Crystal  Space group  System  Method  Result
SrCa2Be2ZnSi3  Cmcm  (010) surface  DFT (LDA)  electron work function 3.8 eV
tetragonal TiHf3Te2  P4mm, No. 99  -  r2SCAN+D4  density ρ 9.65 g cm⁻³; DOS at the Fermi level 0.536 per eV per atom
FeNiSb6  Pn-3  -  DFT-r2SCAN  mean atomic volume 24 Å3/atom
monoclinic ReVTe2O12  P2_1, No. 4  -  r2SCAN+rVV10  net spin moment 0.0 μB/atom
monoclinic ZrTmKSe4  P2/c, No. 13  -  r2SCAN+rVV10  B0 30 GPa
orthorhombic CoFe2Nb2Si  Cmcm, No. 63  -  DFT-r2SCAN  B0 188 GPa
In4Sb2S9  P-3c1  -  DFT-r2SCAN  mean atomic volume 23 Å3/atom
triclinic Cr6Lu3LaO24  P-1, No. 2  -  DFT-r2SCAN  formation energy -2.5 eV/atom
(0001)-oriented trigonal Al6Pt3Ni surface  P-3m1, No. 164  spin-restricted  DFT-r2SCAN  surface energy per unit area 1.6 J/m²
Zn2Be8Se7S3  P2  -  r2SCAN+rVV10  mean atomic volume 17 Å3/atom
monoclinic HfAs2O5  C2/c, No. 15  -  DFT-r2SCAN  density ρ 5.91 g cm⁻³; energy above the convex hull of competing phases 39 meV per atom; cohesive energy per atom 5.47 eV/atom
La2Th3Ge3C  P63/mcm  (10-10) surface  DFT-r2SCAN  surface energy per unit area 1.0 J/m²
monoclinic HfMgNd2O6  P2_1/c, No. 14  -  DFT-r2SCAN  mean atomic volume 13 Å3/atom
tetragonal MgLi8  I4/mmm, No. 139  -  DFT-r2SCAN  mean atomic volume 21 Å3/atom
rhombohedral SrTl2O2  R-3m, No. 166  -  rev-vdW-DF2  net spin moment 0.0 μB/atom
Zr3N4  Pnma  -  DFT-r2SCAN  ε_static (point-charge screening) 56.3
NiTiO3  R3c  (10-14) surface  r2SCAN+U  surface energy per unit area 1.5 J/m²
trigonal Ga2Mg3Te4O18  P321, No. 150  -  NEVPT2  position of the ³T_2(³F) band of Ni²⁺ 0.72 eV; position of the ³A_2(³F) → ³T_1(³F) band of Ni²⁺ 1.24 eV; E(³T_1(P)) of Ni²⁺ 2.95 eV
tetragonal Zr2InN2  P4/nmm, No. 129  -  DFT-r2SCAN  formation energy -1.5 eV/atom
cubic Ti3Mg2O8  P4_332, No. 212  -  DFT-HSE06  mean atomic volume 11 Å3/atom
Mg3Pt  Pm-3m  (221) surface  DFT-r2SCAN  electron work function 3.6 eV
(10-10)-oriented trigonal LiAsTeO6 surface  P321, No. 150  -  HSE06, as a correction to r2SCAN+rVV10  HSE06-calculated ionization energy (IE) 9.94 eV; electron affinity (EA) from the HSE06 hybrid functional 6.29 eV
NaBaB3O6  C2221  -  DFT-PBEsol  net spin moment 0.0 μB/atom
cubic AlSb (aluminum antimonide)  Pm-3n, No. 223  -  r2SCAN+rVV10  net spin moment 0.0 μB/atom